Computed values

* MoNb5Ti2(100) (I4/mmm, tetragonal), slab thickness = 11.4 Å: r2SCAN+D3(BJ)-ATM mean density of states in a window of roughly ±0.2 eV centred on EF 1.474 states/eV per atom
* Ga3Rh4Sc(10-10) (R-3m, rhombohedral), slab thickness = 5.0 Å: r2SCAN mean density of states in a window of roughly ±0.2 eV centred on EF 0.564 states/eV per atom